Computed values

Calculations on SrLi₂Au₂Al₂ (No. 166) (on the lattice of SrMg2Au2Al2) with PBEsol yield a density of states within about 0.2 eV of the Fermi level of 0.510 states/eV per atom, a shear modulus (Hill average) of 10.36 GPa, a Young's modulus (Hill average) of 28.05 GPa, an elastic constant C11 of 86.96 GPa, an elastic constant C12 of 47.31 GPa and an elastic constant C13 of 16.40 GPa.